{"formula": "TaScS4", "sg": "P2/m", "case": "free-standing 2D crystal, 3-layer-thick film", "xc": "vdW-DF", "electron affinity χ [eV]": 6.00}
{"formula": "(110) La2NSeF surface", "sg": "C2/m", "case": "slab thickness = 15.1 Å", "xc": "HISS", "electron affinity χ [eV]": 1.82}
{"formula": "(11-20) TlCsTe surface", "sg": "P3m1", "case": "slab thickness = 7.5 Å", "xc": "HSE06", "electron affinity χ [eV]": 1.94}
{"formula": "VOBr2", "sg": "Immm", "case": "free-standing 2D crystal, 1 ML", "xc": "HSE06+D3(BJ)", "remark": "doubtful: this k-mesh is coarse for a metal", "electron affinity χ [eV]": 6.14}
{"formula": "Sb6S3Se2Te4", "sg": "Cm", "case": "free-standing 2D crystal, 2-layer-thick film", "xc": "HSE06+D3", "remark": "doubtful", "electron affinity χ [eV]": 4.30}
{"formula": "HfTi2SiO8", "sg": "Cmm2", "case": "(100) surface, 9.6 Å film", "xc": "rMS-RPBEl", "electron affinity χ [eV]": 5.57}
{"formula": "(010) Sc3AsTe3 surface", "sg": "P21/m", "case": "slab thickness = 7.9 Å", "xc": "PBEsol", "electron affinity χ [eV]": 4.48}
{"formula": "CaSr2I6", "sg": "C2/m", "case": "free-standing 2D crystal, 2-layer-thick film", "xc": "LDA", "electron affinity χ [eV]": 3.12}
{"formula": "(110) ZrCuTlSe3 surface", "sg": "Cmcm", "case": "slab thickness = 11.0 Å", "xc": "PBEsol", "electron affinity χ [eV]": 4.38}
{"formula": "(001) TeSe surface", "sg": "P212121", "case": "slab thickness = 11.2 Å", "xc": "HSE12s", "remark": "doubtful: this k-mesh is coarse for a metal", "electron affinity χ [eV]": 3.99}
{"formula": "Pb2Sn4S3Se3", "sg": "P2/m", "case": "(110) surface, 3.6 Å film", "xc": "r2SCAN", "electron affinity χ [eV]": 3.99}
{"formula": "ZnHgSe2", "case": "(100) slab, ~11 Å thick ({10-10} of the parent hexagonal lattice)", "xc": "PBEsol", "electron affinity χ [eV]": 4.63}
{"formula": "Rb2CaZn2Se4", "sg": "C2/m", "case": "(010) surface, 8.2 Å film", "xc": "r2SCAN", "electron affinity χ [eV]": 2.54}
{"formula": "(110) rutile MgF2 surface", "case": "slab thickness = 13.1 Å", "xc": "HISS", "electron affinity χ [eV]": 2.02}
{"formula": "(11-20) CuLaS2 surface", "sg": "P3m1", "case": "slab thickness = 10.1 Å", "xc": "HSE12", "electron affinity χ [eV]": 2.05}
{"formula": "(010) Ba2SbSnP surface", "sg": "P21/m", "case": "slab thickness = 9.2 Å", "xc": "LDA", "electron affinity χ [eV]": 2.89}
{"formula": "(11-20) CuPt-ordered GaInSb2 surface", "case": "slab thickness = 4.5 Å", "xc": "r2SCAN", "electron affinity χ [eV]": 3.79}
{"formula": "(11-20) MoZnN2 surface", "sg": "P63mc", "case": "slab thickness = 5.8 Å", "xc": "r2SCAN+SOC", "electron affinity χ [eV]": 3.73}
{"formula": "(001) AuRbBr4 surface", "sg": "P21/c", "case": "slab thickness = 8.7 Å", "xc": "mBEEF", "electron affinity χ [eV]": 5.30}
{"formula": "Rb2CdSbH", "sg": "P21/m", "case": "(010) surface, 7.1 Å film", "xc": "PBEsol", "electron affinity χ [eV]": 1.86}
{"formula": "(001) ZnO surface", "sg": "Pbca", "case": "slab thickness = 8.4 Å", "xc": "HSE06", "electron affinity χ [eV]": 4.05, "experimental value": "ZnO (P63mc): electron affinity 4.2 eV (approximate)"}
{"formula": "(100) Zn4HgS4Se surface", "sg": "Imm2", "case": "slab thickness = 3.9 Å", "xc": "PBEsol", "electron affinity χ [eV]": 3.69}
{"formula": "TiGeTe4", "sg": "Cmc21", "case": "sheet, 2 layers", "xc": "LDA", "electron affinity χ [eV]": 4.49}
{"formula": "BaSnO3", "sg": "R-3", "case": "(11-20) surface, 11.4 Å film", "xc": "HSE06", "electron affinity χ [eV]": 2.37, "experimental value": "BaSnO3 (Pm-3m): electron affinity 3.91 eV"}